Formula  Symmetry  System  Theory  Remark  Result
CuRuSi2  P4/mmm  on the lattice of CuRuAl2  r²SCAN  -  mean nearest-neighbour distance 2.554 Å; avg. NN distance at the Si site (14 neighbors) 2.747 Å
AlCu₂  I4/mmm, no. 139  with the lattice vectors of Ni₂Al  r²SCAN  -  mean nearest-neighbour distance 2.440 Å; avg. NN distance at the Cu site (8 neighbors) 2.443 Å
MnRh  Pm-3m  spins up-up-down  GGA-PBEsol  -  mean nearest-neighbour distance 2.587 Å
AlO₃Ti  R3̄, no. 148  ε_biax = +1.5% in the (0001) plane, all other strains zero  r²SCAN  -  mean nearest-neighbour distance 1.906 Å; distance from aluminum to the closest atom in its first coordination shell 1.874 Å; distance from aluminum to the furthest atom in its first coordination sphere 1.998 Å
Bi4STe5  Cm  +1.5% shear strain between [010] and [001]  r2SCAN+D3(BJ)  -  mean nearest-neighbour distance 2.985 Å; distance from tellurium to the closest atom in its first coordination shell 3.037 Å; distance from tellurium to the furthest atom in its first coordination sphere 3.313 Å
double perovskite AgAsCl₆Cs₂  Fm3̄m, no. 225  with the lattice vectors of Cs₂AgSbCl₆  GGA-PBEsol  -  mean nearest-neighbour distance 2.796 Å; avg. NN distance at the As site (6 neighbors) 2.533 Å
Ba₂GeO₆Ta  P4/mmm, no. 123  with the lattice vectors of Ba₂TaSnO₆  r²SCAN  -  mean nearest-neighbour distance 2.198 Å; avg. NN distance at the Ge site (6 neighbors) 2.134 Å
PoS₂Sn₆Te₃  C2/m, no. 12  +2.25% axial strain along [010] at fixed cross-section  r²SCAN  -  mean nearest-neighbour distance 2.920 Å; distance from polonium to the closest atom in its first coordination shell 3.205 Å; distance from polonium to the furthest atom in its first coordination sphere 3.215 Å
BiLaO₆Zn₂  R3̄, no. 148  [112̄0]–[11̄00] shear strain: +3.6%  HSE  -  mean nearest-neighbour distance 2.047 Å; distance from lanthanum to the closest atom in its first coordination shell 2.412 Å; distance from lanthanum to the furthest atom in its first coordination sphere 2.451 Å
In₃IrMg  Pm3̄m, no. 221  with the lattice vectors of CoMgIn₃  r²SCAN  -  mean nearest-neighbour distance 2.663 Å; avg. NN distance at the Ir site (6 neighbors) 2.459 Å
WTa3S8  P-6m2  on the lattice of WTa3Se8  r2SCAN+rVV10  -  mean nearest-neighbour distance 2.491 Å; avg. NN distance at the S site (3 neighbors) 2.492 Å
AsBiRb₂Sn₂  P3m1, no. 156  with the lattice vectors of Rb₂Sn₂SbBi  r²SCAN  -  mean nearest-neighbour distance 3.180 Å; avg. NN distance at the As site (3 neighbors) 2.870 Å
BaOsGeO6  P312  +2.4% shear strain between [1-100] and [11-20]  HSE  -  mean nearest-neighbour distance 1.989 Å; distance from barium to the closest atom in its first coordination shell 2.743 Å; distance from barium to the furthest atom in its first coordination sphere 2.783 Å
PtS₂  P6₃mc, no. 186  with the lattice vectors of PbS₂  r2SCAN+rVV10  -  mean nearest-neighbour distance 2.466 Å; avg. NN distance at the Pt site (6 neighbors) 2.466 Å
HLaS  P6̄m2, no. 187  with the lattice vectors of YSH  GGA-PBEsol  -  mean nearest-neighbour distance 2.365 Å; avg. NN distance at the La site (3 neighbors) 2.137 Å
K2NiF4-type La₂NiO₄  -  [100]–[001] shear strain: +5.4%  r²SCAN  not the ground state  mean nearest-neighbour distance 2.131 Å; distance from nickel to the closest atom in its first coordination shell 1.942 Å; distance from nickel to the furthest atom in its first coordination sphere 1.943 Å